Computed values

We ran ωB97X-D3(BJ) on the transition state of the gas-phase protolysis MoCp(CO)2(NO) + HCl → MoCl(CO)2(NO) + CpH (singlet pathway) and found that its imaginary frequency ν‡ (absolute value) is 1164 cm-1 and its q_Hirshfeld (first reactant fragment) is 0.26 e. We ran rev-vdW-DF2 on the conversion of adsorbed Si₂H₆ and adsorbed chlorine into adsorbed SiH₃SiH₂ and adsorbed HCl on Co/Si-terminated CoSi(100) (remark: not checked against measurements) and found that its Δ_rE for separately adsorbed species is 0.43 eV. When the gas-phase reaction TiCl4(py) → TiCl4 + pyridine (py: pyridine) is calculated with a collision-limit estimate on ωB97M-V//PBE0-D3(BJ) (remark: not checked against measurements), the upper limit of log10 k∞ (k∞ in s⁻¹) at 200 °C is 11.1 and the upper limit of log10 k∞ (k∞ in s⁻¹) at 300 °C is 12.3. When the product complex for the gas-phase ligand-exchange reaction AlH(CH₃)₂ + Al(C₂H₅)₃ → AlH(C₂H₅)(CH₃) + Al(C₂H₅)₂(CH₃) (singlet spin state) is calculated with ωB97M-V//ωB97X-D3(BJ) (remark: not checked against measurements), the enthalpy relative to the separated reactants at 298 K is -115.0 kJ/mol. We ran scalar-relativistic Hartree-Fock on a neutral S atom interacting with a neutral Rb atom in vacuum (lowest electronic state found, relative to the separated-atom limit) (remark: not checked against measurements) and found that its pair interaction energy at an interatomic distance of 1.8 Å is 6.645 eV, its pair interaction energy at an interatomic distance of 2 Å is 2.719 eV, its pair interaction energy at an interatomic distance of 2.2 Å is 0.505 eV and its pair interaction energy at an interatomic distance of 2.4 Å is -0.667 eV. When an ordered monolayer of the phosphonic acid C6H6F9O3P (R-PO(OH)2 → RPO3H* + ½ H2, R = 1H,1H,2H,2H-perfluorohexyl) on bare (111)-oriented copper surface (3.04 molecules/nm², 1 per cell) is calculated with rev-vdW-DF2, the number of gauche defects in the chains is 0 per cell, the ⟨N_bonds⟩ (molecule–surface) is 2 per molecule and the average O–Cu bond length (molecule–surface) is 2.05 angstrom. When the initial uptake of SiH4 with no inhibitor on Si0.5Ge0.5(100)-(2×1), with one H on each dimer atom versus amorphous SiO2 with 4.1 OH per nm² (precursor at 10 Pa) is calculated with transition-state theory on ωB97M-V//r2SCAN+rVV10 (no better than guessing on published processes) (remark: r2SCAN+rVV10 missed its lab check on sticking probabilities; first steps on ideal surfaces, not a film's selectivity; one patch of a glass that a learned potential made; the slab has a lower form; this approach missed its lab check on selectivity), the log10 of the uptake rate on H-terminated SiGe over that on SiO2 (400 °C) is -2.8, the log10 of the uptake rate on H-terminated SiGe over that on SiO2 (500 °C) is -2.3 and the log10 of the uptake rate on H-terminated SiGe over that on SiO2 (600 °C) is -2.6. We ran r2SCAN on r2SCAN+rVV10 geometries on a free-standing Hf₀.₅Zr₀.₅O₂ slab (parent phase: polar orthorhombic Pca21, orientation: (101), cation layers: 8) (polar axis along c, alternating Hf and Zr planes, 3 H₂O adsorbed per 37 Å² surface cell on each side) (remark: not checked against measurements; it may have no barrier to the lower form; sensitive to the arrangement of H; only metastable) and found that its E_vac(P+ face) − E_vac(P− face) is -2.86 eV. We ran LDA on polar orthorhombic (Pca21) HfO2 with V on 3.12% of the cation sites and N on 1.56% of the anion sites (stress-free, one quasi-random Hf31VO63N cell) (remark: not checked against measurements) and found that its unit-cell edge length a is 5.179 angstrom, its b-axis length is 4.966 angstrom and its cell parameter c is 4.991 angstrom. When a C atom (in C11H22HfN3; bonded to H and 2 C, and to Al and Ru of the surface) of reacted HfCp(NMe2)3 (split into C11H22HfN3 (on Al and Ru) and H (on Ru)) on bare (110) face of RuAl (coverage = 1.00/nm2) is calculated with RPBE ΔSCF on r2SCAN+rVV10 geometries (remark: not checked against measurements; other products may be lower), the core-level C 1s binding-energy shift (relative to C bonded to H, 2 C and Hf in gaseous HfCp(NMe2)3, after adding the adsorbate-free surface's work function) is -0.81 eV. We ran optB88-vdW//rev-vdW-DF2 on Ni(acac) adsorbed on Al/Ni-terminated NiAl(110) precovered with 6.4 O per nm² (0.94 nm² cell, acac: acetylacetonate) (remark: the same calculation in rev-vdW-DF2 missed its lab check on clean surfaces; the surface itself rearranges; the search may have missed a lower arrangement of the layer) and found that its reaction energy to form it from solid nickel and gaseous CH₄, H₂O and H₂ is 3.91 eV and its ΔE_ads relative to the clean surface (positive = weaker adsorption) is -0.50 eV. We ran ωB97X-D3(BJ) on gaseous Ge(SiCl3)Cl3⁺ (doublet, cation of: trichloro(trichlorosilyl)germane) and found that its Ge partial atomic charge (Hirshfeld) is 0.42 e, its Hirshfeld charge on the trichlorosilyl ligand is 0.53 e, its Hirshfeld charge on each terminal Cl atom bonded to the central Ge is 0.02 e, its Hirshfeld atomic spin population of germanium is 0.24, its Hirshfeld spin population on the trichlorosilyl ligand is 0.47 and its spin population (Hirshfeld) of each terminal chlorine attached to the central germanium is 0.1. We ran transition-state theory on rev-vdW-DF2//r2SCAN+rVV10 on the reaction [C4H9S]* + HfCp2Cl2 → Cl* + [C4H9S]Hf(C5H5)2Cl (HfCp2Cl2 = dichlorobis(cyclopentadienyl)hafnium) at a full inhibitor layer of butanethiol (bound by BuSH + OH* → C4H9S* + H2O; 3.3 per nm²) on amorphous HfO2 with 6.7 OH per nm² (1.19 nm² cell, gas at 10 Pa) (remark: not checked against measurements; an unconfirmed saddle; one patch of a glass that a learned potential made; with estimated vibrations) and found that its Arrhenius E_a of the reaction from the adsorbed state at 250 °C is 1.04 eV, its log10 of the rate constant from the adsorbed state in s⁻¹ at 250 °C is 1.4, its lg(k_rev/s⁻¹), T = 250 °C is 9.2 and its base-10 logarithm of the reactive sticking coefficient, 250 °C is -10.3. We ran DD-RSH-CAM on the Ba_Si defect in sinoite (Si₂ON₂) and found that its zero-phonon line for electron capture in charge state -1 is 4.07 eV, its reorganization energy for electron capture by the q = -1 defect is 1.38 eV, its mean phonon energy E_ph for capture of an electron by the -1 charge state is 93 meV, its classical electron capture barrier ΔE_b (initial charge -1) is 1.32 eV, its PL band maximum ħω_max for radiative capture of a CBM electron in charge state -1 is 2.69 eV and its FWHM at 300 K of the luminescence from electron capture by a centre of charge -1 is 0.87 eV. When the reaction Si2H6(g) → Si2H5* + H* (dissociative adsorption) at two neighbouring rebonded atoms at a step's foot (bare Si and bare Si) on clean stepped Si(001)-2×1 with rebonded SB steps (4.73 nm² slab cell) is calculated with transition-state theory on r2SCAN+rVV10 (remark: this method missed its lab check on barriers; the steps were kept buckled, though a level form with spins is lower in some methods), the lg(r/s⁻¹) per free surface site, gas → TS, 1 Torr, 600 °C is 4.3, the lg(r/s⁻¹) per free surface site, gas → TS, 1 Torr, 800 °C is 3.9 and the lg(r/s⁻¹) per free surface site, gas → TS, 1 Torr, 1000 °C is 3.6. When an In atom (neighbours O at 2.05, 2.14, 2.15 and 2.44 Å; H at 1.81 Å; nearest metal Zn at 3.11 Å; 1.81 Å from the defect) at an O vacancy holding one H (charge 0; as H on metal; the missing O was bonded to 2 In and 1 Zn; nearest metals In at 1.9 Å, In at 2.2 Å, Zn at 2.4 Å, Ga at 3.4 Å and Ga at 3.6 Å) in amorphous-phase InGaZnO₄ is calculated with LAK on r2SCAN geometries (remark: a learned potential made the glass; it may ionize in a larger cell; this form is never the stable one in HSE06), the spin-up minus spin-down s-electron count in the atomic PAW sphere is 0.045 electrons, the spin-up minus spin-down p occupancy of the atom's PAW sphere is 0.038 electrons and the d spin density integrated over the atom's PAW sphere is 0.001 electrons. When single hydrogen atom at an oxygen vacancy site in a-In₂O₃ (E_F at the CBM, chemical potentials referenced to ½O₂ and ½H₂) is calculated with HSE (remark: a learned potential made the glass; not checked against measurements; only 7 of 21 sites gave a value; some of its traps are shallow in r2SCAN, and may ionise in a larger cell), the formation energy standard deviation among defect sites, charge -1 is 0.48 eV. When H atom transfer from adsorbed CH₂CHC to the Al-terminated θ-CuAl₂(001) surface, leaving CHCHC* is calculated with rev-vdW-DF2, the transition-state C–H bond length for the bond being broken is 1.69 angstrom, the absolute value of the transition-state imaginary frequency, frozen slab is 928 cm-1, the q_Bader(ads) at the TS is -2.83 e and the zero-point vibrational energy correction to the forward reaction barrier is -0.19 eV. When the reaction N(surface) + 3 HF(g) → 3 F(surface) + NH3(g) on β-Si₃N₄(101̄0) after exchange of 0.8 N/nm² for F at a F:N ratio of 3:1, starting from the bare surface (lateral cell area of 1.32 nm²) is calculated with rev-vdW-DF2//r2SCAN+rVV10 (remark: not checked against measurements; a rebuilt layer, which a real surface needn't reach), the average ΔE of reaction over the coverage range from zero to the present coverage is -8.56 eV. When the gas-phase ion-pair formation e⁻ + Cd(OH)2 → Cd(OH)⁺ + OH⁻ + e⁻ is calculated with r2SCAN-D4//ωB97X-D3(BJ) (remark: not checked against measurements), the thermodynamic threshold energy at 0 K is 10.22 eV. We ran GGA-PBEsol on charge-compensated Al-doped HfO₂, space group Pbcn (No. 60), 6.25% cation-site doping, 1.56% of O sites vacant (in-plane cell vectors of the polar phase's (001) plane scaled by -1% biaxial strain, own orientation of lowest energy, one special quasi-random Hf₃₀Al₂O₆₃ cell) (remark: not checked against measurements) and found that its energy relative to the polar o-phase (Pca2_1) film is 44.9 meV per formula unit. We ran r2SCAN-D4//ωB97X-D3(BJ) on the reactant complex of the gas-phase ligand exchange RhCl(CO)2 + Al(N(CH3)2)3 → Rh(N(CH3)2)(CO)2 + Al(N(CH3)2)2Cl (singlet spin state) (remark: not checked against measurements) and found that its enthalpy relative to the separated reactants at 298 K is -168.0 kJ/mol. When the etch step SF6(g) → 3 F (each on 1 Ir) + SF3 (near the surface, with no covalent bond to it), where the SF3 is held as a cation (SF6 breaking its S-F bond) on uncovered Ir(111) surface (lateral cell area of 1.02 nm²) is calculated with rev-vdW-DF2//r2SCAN+rVV10 (remark: not checked against measurements), the adsorption energy of the reactant in the initial state, negative when bound is -0.19 eV and the reaction energy with the separated reactants as the zero of energy is -1.52 eV. We ran HSE on a Si dangling bond (backed by three O) with P in place of the Si near the interface of SiO2 on Si(110) (z = 4.3 Å into amorphous SiO₂, with z = 0 at interface 2) (remark: one site in one model) and found that its net spin magnetic moment in charge state 0 is 0.00 Bohr magnetons, its shortest interatomic distance from the P atom to a bonded neighbour, O, charge state 0 is 1.592 angstrom and its q_IAO(P), charge state 0 is 1.32 e. When dissociative ionization of gas-phase HOBr by electron impact to give OH⁺ + Br + 2e⁻ is calculated with CCSD(T)//ωB97X-D3(BJ) (remark: not checked against measurements), the thermodynamic threshold energy at 0 K is 14.99 eV. When the gas-phase ion-pair formation e⁻ + BMe2(OH) → BMe(OH)⁺ + CH3⁻ + e⁻ is calculated with r2SCAN-D4//ωB97X-D3(BJ) (remark: not checked against measurements), the thermodynamic threshold energy at 0 K is 10.50 eV. When an Al vacancy in the (110) surface of fcc Al (bulk-terminated surface) is calculated with RPBE + transition-state theory with r2SCAN vibrations (remark: the same calculation in r2SCAN missed its lab check on pure metals' adatoms; this ideal face wouldn't be stable in equilibrium), the log10 of the defect diffusion coefficient along [1̄10] in cm²/s at 300 °C is -6.1. When the gas-phase reaction SiHF3 → SiF3 + H is calculated with PBE0-D3(BJ), the Si-L bond length in the reactant (L = leaving ligand, bound through H) is 1.460 angstrom, the total Wiberg-Mayer bond order to the leaving ligand is 0.88, the relaxed force constant of the breaking bond is 318 N/m, the net Bader charge on the leaving group in the reactant is -0.66 e and the D_e to unrelaxed fragments is 416 kJ/mol. When the gas-phase reaction TiH2 → TiH + H is calculated with a collision-limit estimate on ωB97M-V//PBE0-D3(BJ) (remark: not checked against measurements), the upper limit of log10 k∞ (k∞ in s⁻¹) at 200 °C is -13.9, the upper limit of log10 k∞ (k∞ in s⁻¹) at 300 °C is -8.7 and the upper limit of log10 k∞ (k∞ in s⁻¹) at 400 °C is -5.1. We ran PW6B95-D3(BJ)//ωB97X-D3(BJ) on the gas-phase conversion of WCl₅ to W(SiH₃)Cl₄ via silylation by Si₂H₆ with release of SiH₃Cl (remark: not checked against measurements; strong spin-orbit coupling is left out) and found that its heat of reaction ΔH at 298 K is -15.6 kJ/mol. We ran r2SCAN with semicore states on a Ga atom (bonded to 5 O at 1.85 to 2.07 Å) (the higher in coupling of 2 such) in amorphous indium gallium zinc oxide with an atomic ratio of In:Ga:Zn = 4:1:1 (defect-free, melt-quenched sample 2) (remark: such values missed their lab check; a learned potential made the glass) and found that its gallium-71 quadrupolar coupling C_Q is -12.6 MHz. We ran DD-PBE0 on HSE06 geometries on the v_In–v_P center in zinc blende InP (charge -1, spin 1/2, about C3v symmetry, nucleus: P with 4 In at 2.53 to 2.58 Å, 2.53 Å from the atom with the most spin, mean of 3 alike) (remark: this charge is never the stable one; the isotropic part lacks core polarization) and found that its A_iso(³¹P) is 27.7 MHz and its dipolar ³¹P hyperfine coupling T (A∥ = A_iso + 2T) is 10.3 MHz.